DFT results

* WGe2 (210) in Pnma: RPBE work function 4.4 eV
* modderite (CoAs), (011) surface: r²SCAN adsorption energy of O by r2SCAN 1.10 eV, adsorption energy of C by r2SCAN 3.25 eV, adsorption energy of C less that of O by r2SCAN 2.15 eV
* La2Cu2Sn in P4/mbm, (201) surface: r²SCAN surface energy 0.8 J/m2
* α-NaVO3 in C2/c, (20-1) surface: r²SCAN surface energy 0.5 J/m2
* SmZn3P3 in P6_3/mmc: r²SCAN energy of the cheapest swap of two unlike atoms 2.16 eV
* SnC2O4 in C2/c: DD-RSH-CAM with spin-orbit coupling calculated excess of the least direct gap over the band gap by DD-RSH-CAM 0.06 eV
* HfTe4 in P4/mcc: r²SCAN energy of the cheapest swap of two unlike atoms 3.44 eV
* La16VSi11 (001) in P-4: r²SCAN (remark: perhaps lowered by a distortion) surface energy 0.9 J/m2